Simulation summary

## V3W6Cr2 (space group C2/m), (110) surface, 8.5 Å film
PBEsol results
vacuum work function: 4.65 eV

## Zr6VGa2, (10-10) film, about 13 Å thick (on the ordered crystal's own axes), with In for the outermost Ga
optPBE-vdW results
vacuum work function: 4.03 eV

## orthorhombic La5CoAu2 (010) (space group Pbam), t_film = 12.4 Å
PBEsol results
vacuum work function: 2.75 eV

## SrMg2Ir2 (space group I4/mmm), (100) surface, 10.9 Å film
PBEsol results
vacuum work function: 3.82 eV

## tetragonal Ti4Nb4Zn (100) (space group I4/mmm), t_film = 9.4 Å
LDA results
vacuum work function: 3.15 eV

## tetragonal VPt4 (101) (space group I4/m), t_film = 9.8 Å
HSE06 results
vacuum work function: 5.04 eV

## orthorhombic In2GaSb3 (010) (space group Imm2), t_film = 6.8 Å
PBEsol results
vacuum work function: 4.52 eV

## MgRhZn, (001) film, about 14 Å thick (on the ordered crystal's own axes), with Ag for the outermost Mg
HSE06 results
vacuum work function: 4.88 eV